the reaction 5 Zn(C2H5)2(g) + MoF5(g) → Mo(s) + 5 Zn(C2H5)F(g) + 5 C2H4(g) + 5/2 H2(g) by ωB97M(2) with measured sublimation enthalpies (remark: the same calculation in ωB97M-V missed its lab check) => ΔH_298K for the reaction 1.10 eV
reaction Ir(EtCp)(CO)2(g) → Ir(s) + cyclo[C(CHCH3)CHCHCHCH](g) + 2 CO(g) + 1/2 H2(g) by ωB97M-V with measured sublimation enthalpies (remark: this method missed its lab check) => ΔH_298K for the reaction 1.91 eV
reaction Ni(tmeda)Cl2(g) + 5/2 SiH4(g) → NiSi2(s) + tmeda(g) + 1/2 SiCl4(g) + 5 H2(g), tmeda: tetramethylethylenediamine by CCSD(T) with measured sublimation enthalpies and rev-vdW-DF2's formation energy of the solid => ΔH_298K for the reaction -1.72 eV
reaction MoOCl4(g) + 5/2 Si2H6(g) → MoSi2(s) + 2 SiCl2(g) + SiO(g) + 15/2 H2(g) by ωB97M-V with measured sublimation enthalpies and rev-vdW-DF2's formation energy of the solid (remark: this method missed its lab check) => ΔH_298K for the reaction -2.48 eV
reaction 1/2 [RhCl3]2(g) + 3 SiH2Cl2(g) → Rh(s) + 3 SiHCl3(g) + 3/2 H2(g) by CCSD(T) with measured sublimation enthalpies => ΔH_298K for the reaction -4.97 eV
reaction Ru(cymene)(tmm)(g) + 28 N2O(g) → Ru(s) + 14 CO2(g) + 10 H2(g) + 28 N2(g), cymene: p-cymene, tmm: trimethylenemethane by ωB97M-V with measured sublimation enthalpies (remark: this method missed its lab check) => ΔH_298K for the reaction -83.68 eV
the reaction Ti(C6H6)2(g) + 6 AlH(CH3)2(g) → TiAl(s) + 5 Al(CH3)3(g) + 3/2 C6H6(g) by ωB97M-V with measured sublimation enthalpies and rev-vdW-DF2's formation energy of the solid (remark: this method missed its lab check) => ΔH_298K for the reaction -5.33 eV
the reaction Rh(C2H4)2Cp(g) + 3/2 Al(CH3)2Cl(g) → RhAl(s) + 1/2 AlCl3(g) + CpH(g) + 2 C2H4(g) + 3/2 C2H2(g) + 5/2 H2(g) by ωB97M-V with measured sublimation enthalpies and rev-vdW-DF2's formation energy of the solid (remark: this method missed its lab check) => ΔH_298K for the reaction 2.38 eV
reaction 15 AlH3(N(CH3)3)(g) + 2 IrF6(g) → Ir2Al9(s) + 6 AlHF2(g) + 15 N(CH3)3(g) + 39/2 H2(g) by ωB97M-V with measured sublimation enthalpies and rev-vdW-DF2's formation energy of the solid (remark: this method missed its lab check) => ΔH_298K for the reaction -31.97 eV
reaction 2 RuCp2(g) + 6 SiH3Cl(g) → Ru2Si3(s) + 3 SiCl2(g) + 10 C2H2(g) + 9 H2(g) by CCSD(T) with measured sublimation enthalpies and rev-vdW-DF2's formation energy of the solid => ΔH_298K for the reaction 19.74 eV
reaction 2 Ni(dmap)2(g) + 2 SiHCl3(g) → Ni2Si(s) + 4 CH3N(CH3)CH2C(CH3)O(g) + SiCl4(g) + 2 H2(g) + 2 HCl(g), dmap: 1-dimethylamino-2-propoxide by ωB97M-V with measured sublimation enthalpies and rev-vdW-DF2's formation energy of the solid (remark: this method missed its lab check) => ΔH_298K for the reaction 1.21 eV
the reaction Ni(iPr-dad)2(g) + SiHCl3(g) + H2(g) → NiSi(s) + 2 CH3C(CH2)NH2(g) + 2 CH2CNH(g) + 3 C2H4(g) + 3 HCl(g), iPr-dad: 1,4-diisopropyl-1,4-diazabutadiene by ωB97M(2) with measured sublimation enthalpies and rev-vdW-DF2's formation energy of the solid (remark: the same calculation in ωB97M-V missed its lab check) => ΔH_298K for the reaction 7.20 eV